Computed values

Within PBEsol on HSE06 geometries, B_Si in β-Si3N4 (charge 0, spin 1/2, about Cs symmetry, nucleus: N with 1 B at 1.58 Å and 2 Si at 1.73 Å, 2.64 Å from the atom with the most spin, mean of 2 alike) is found to have a ¹⁴N isotropic hyperfine coupling constant of 1.44 MHz, a ¹⁴N anisotropic hyperfine constant b (A∥ = a + 2b) of 1.69 MHz, an e²Qq/h (¹⁴N) of -2.30 MHz and a Voronoi atomic spin population ρ of 0.030 electrons.
The O_N–Vac_Ga complex in wurtzite GaN (charge -1, spin 1/2, about C1 symmetry, nucleus: N with 4 Ga at 1.94 to 1.96 Å, 2.97 Å from the atom with the most spin) was studied in DFT-HSE06, where its ¹⁴N isotropic hyperfine coupling constant equals 4.48 MHz, its ¹⁴N anisotropic hyperfine constant b (A∥ = a + 2b) equals 1.98 MHz, its e²Qq/h (¹⁴N) equals -0.06 MHz, its Voronoi atomic spin population ρ equals 0.034 electrons, its net s-electron spin within the atom's projector augmented-wave sphere equals 0.002 electrons and its spin-up minus spin-down p occupation in the atom's PAW sphere equals 0.025 electrons.